Ba3Sc2Cu2O5Te2 in #139 by r2SCAN (remark: without LO-TO splitting) => highest optical phonon frequency at Γ 728 cm⁻¹
Sr2FeO2F2 in #139 by HSE06 (remark: without LO-TO splitting) => highest optical phonon frequency at Γ 484 cm⁻¹
PtCu3 in #221, +3% [110] uniaxial strain by r2SCAN (remark: without LO-TO splitting) => highest optical phonon frequency at Γ 233 cm⁻¹
ZrSnSSe3 in #8 by LDA (remark: without LO-TO splitting) => highest optical phonon frequency at Γ 302 cm⁻¹
L10 AuCu in P4/mmm, -2.4% uniaxial strain along [001] by N12 (remark: without LO-TO splitting) => highest optical phonon frequency at Γ 199 cm⁻¹
AgCu7 in P4/mmm by SevenNet-l3i5 (machine-learned potential) (remark: without LO-TO splitting) => highest optical phonon frequency at Γ 262 cm⁻¹
ZrTiPd in #123 by SevenNet-l3i5 (machine-learned potential) (remark: without LO-TO splitting) => highest optical phonon frequency at Γ 234 cm⁻¹
Ti3S3Se2Te in R3, +3.6% uniaxial strain along [0001] by LDA (remark: without LO-TO splitting) => highest optical phonon frequency at Γ 379 cm⁻¹